Simulation summary

Crystal; Space group; Case; measured; Theory; Calculated band gap [eV]
CoIr3Pt8; C2/m; -; -; HISS; 0.0
ferroelectric orthorhombic hafnia; -; -; HfO2 (phase not stated): band gap = 5.8 eV (approximate); MN12-SX; 6.2
Hf2NbSe6; R-3; -; -; HSE12s; 0.0
Rb2PdF3Cl; Amm2; +2.25% shear, axes [001] and [010]; -; ωB97X; 9.0
Cd2OSe; Fdd2; using the Mn2OSe cell parameters; -; r²SCAN; 0.7
BaSr3Mg2As4; Cm; -; -; ωB97X; 5.6
MgPdZn2; I4/mmm; -; -; HSE06; 0.0
Cd2HgZnSe3S; Pmm2; -; -; HSE06; 1.1